First-principles data

Compound	System	Method	Remark	Fermi contact term for ⁶⁹Ga [MHz]	⁶⁹Ga anisotropic hyperfine parameter b (A∥ = a + 2b) [MHz]
α-GaN	(V<sub>Ga</sub> + F<sub>N</sub>) complex, charge +1, spin 1, about Cs symmetry, nucleus: Ga with 4 N at 1.92 to 1.95 Å, 1.92 Å from the atom with the most spin, mean of 2 alike	DD-PBE0 on HSE06 geometries	the ground state is unsure; the isotropic part lacks core polarization	-49.6	-0.55